Simulation summary

1. reduced-density amorphous InGaZnO₄ (ρ = 5.24 g cm⁻³), O atom (bonded to 1 In, 1 Ga and 1 Zn; 3.08 Å from the defect) at an O vacancy holding one H (charge +1; as H on metal; the missing O was bonded to 1 In, 1 Ga and 1 Zn; nearest metals Zn at 1.9 Å, In at 2.2 Å, Zn at 2.7 Å, Ga at 2.9 Å and In at 3.2 Å): r²SCAN (remark: such values missed their lab check; a learned potential made the glass) ¹⁷O quadrupole coupling C_Q (eQV_zz/h) 5.06 MHz, electric field gradient asymmetry parameter 0.51